Simulation summary

At the MACE-MPA-0 (machine-learned potential) level, C15 ZrV2 (biaxial ε_∥ = -2.4%, (001) plane) shows a min. optical phonon freq. at Γ (imag. as negative) of 41.41 cm⁻¹. According to MACE-MPA-0 (machine-learned potential), rhombohedral GeNb2O6 (space group R3) has a min. optical phonon freq. at Γ (imag. as negative) of 36.15 cm⁻¹. At the PBE level, tetragonal InBSb2 (space group P-4m2) shows a min. optical phonon freq. at Γ (imag. as negative) of 41.94 cm⁻¹. According to PBEsol, monoclinic B4N3P (space group Cm) (under biaxial strain of +1.5% in the (001) plane, other dimensions fixed) has a min. optical phonon freq. at Γ (imag. as negative) of 292.4 cm⁻¹, a mean electronic dielectric constant ε_∞ of 6.701 and a long-wavelength index of refraction (isotropic average) of 2.589. According to PET-OMAD-S (machine-learned potential), orthorhombic NbTi2VSi4 (space group Pmmm) has a min. optical phonon freq. at Γ (imag. as negative) of -73.11 cm⁻¹. At the PBEsol level, an atomically thin sheet of GeSnS2Se2 (keeping the ZrSnS2Se2 lattice) shows a min. optical phonon freq. at Γ (imag. as negative) of 70.50 cm⁻¹. According to PBEsol, cubic Hf2SiN4 (space group Fd-3m) has a min. optical phonon freq. at Γ (imag. as negative) of 26.56 cm⁻¹. According to PET-MAD-S 1.6 (machine-learned potential), an atomically thin sheet of GaSe has a min. optical phonon freq. at Γ (imag. as negative) of 53.40 cm⁻¹. At the PET-OMAD-S+D3(BJ) (machine-learned potential) level, rhombohedral AgAlSSe (space group R3m) (biaxial ε_∥ = +3%, (0001) plane) shows a min. optical phonon freq. at Γ (imag. as negative) of 41.37 cm⁻¹. According to PET-OMAD-S (machine-learned potential), tetragonal IrRh (space group P4/mmm) (biaxial ε_∥ = -0.75%, (001) plane) has a min. optical phonon freq. at Γ (imag. as negative) of 176.7 cm⁻¹. According to Stillinger-Weber (force field), rhombohedral Cd3Hg2S3Se2 (space group R3m) (biaxial ε_∥ = -1.5%, (0001) plane) has a min. optical phonon freq. at Γ (imag. as negative) of 35.28 cm⁻¹. According to AM05, rhombohedral Pb2SeTe (space group R-3m) (under 2 GPa) has a min. optical phonon freq. at Γ (imag. as negative) of 61.03 cm⁻¹. According to MACE-MPA-0 (machine-learned potential), Ti2MoFe (space group P2/m) has a min. optical phonon freq. at Γ (imag. as negative) of 148.4 cm⁻¹. At the SevenNet-0 (machine-learned potential) level, Sn3HfTi2O9 (space group P4mm) shows a min. optical phonon freq. at Γ (imag. as negative) of -46.27 cm⁻¹. According to PBEsol, orthorhombic RhIrO4 (space group Cmmm) (under 12 GPa) has a min. optical phonon freq. at Γ (imag. as negative) of 127.2 cm⁻¹. According to PBEsol, wurtzite GaP (space group P63mc) (+3.6% shear strain between [0001] and [11-20]) has a min. optical phonon freq. at Γ (imag. as negative) of 74.39 cm⁻¹. At the r2SCAN+D3(BJ)-ATM level, rhombohedral ScInO3 (space group R3c) shows a min. optical phonon freq. at Γ (imag. as negative) of 146.6 cm⁻¹. At the PET-MAD-S 1.6 (machine-learned potential) level, rhombohedral InAl2BAs4 (space group R3m) shows a min. optical phonon freq. at Γ (imag. as negative) of 45.64 cm⁻¹. At the PBE level, tetragonal Sr2ZrNbO6 (space group P4/mmm) shows a min. optical phonon freq. at Γ (imag. as negative) of 28.18 cm⁻¹. At the GFN1-xTB (tight binding) level, Ge-III (+2.4% uniaxial deformation along [110], cell otherwise fixed) shows a min. optical phonon freq. at Γ (imag. as negative) of 53.89 cm⁻¹. According to PBEsol, trigonal PbSn2SSe2 (space group P-3m1) has a min. optical phonon freq. at Γ (imag. as negative) of 39.78 cm⁻¹. According to MACE-MPA-0 (machine-learned potential), CaZnSeTe (space group P3m1) has a min. optical phonon freq. at Γ (imag. as negative) of 40.80 cm⁻¹. According to PBEsol, orthorhombic ScMnCo (space group Imma) (remark: not the ground state) has a min. optical phonon freq. at Γ (imag. as negative) of 138.8 cm⁻¹. According to GFN1-xTB (tight binding), SiGe (space group Pmm2) (+2.4% biaxial strain in the (001) plane) has a min. optical phonon freq. at Γ (imag. as negative) of 78.99 cm⁻¹. At the SevenNet-0 (machine-learned potential) level, hexagonal HfSiC2 (space group P63mc) shows a min. optical phonon freq. at Γ (imag. as negative) of 53.33 cm⁻¹. According to PBEsol, an atomically thin sheet of WSe2 has a min. optical phonon freq. at Γ (imag. as negative) of 173.3 cm⁻¹. According to non-SCC DFTB (tight binding), alpha-cristobalite SiO2 (space group P41212) (+2.25% shear strain between [110] and [001]) has a min. optical phonon freq. at Γ (imag. as negative) of 30.62 cm⁻¹. At the SevenNet-0 (machine-learned potential) level, hexagonal TaVN2 (space group P-6) shows a min. optical phonon freq. at Γ (imag. as negative) of 54.25 cm⁻¹. At the MACE-MPA-0 (machine-learned potential) level, Cu2O (space group Pn-3m) (+2.4% biaxial strain in the (001) plane, other dimensions held) shows a min. optical phonon freq. at Γ (imag. as negative) of 55.69 cm⁻¹. At the PBEsol level, cubic BaTiO3 (space group Pm-3m) shows a min. optical phonon freq. at Γ (imag. as negative) of -200.7 cm⁻¹. At the GFN1-xTB (tight binding) level, CuPt-ordered GaAlAs2 (space group R3m) shows a min. optical phonon freq. at Γ (imag. as negative) of 43.99 cm⁻¹. At the PBEsol level, cubic PrB6 (space group Pm-3m) (remark: not the ground state) shows a min. optical phonon freq. at Γ (imag. as negative) of 168.5 cm⁻¹.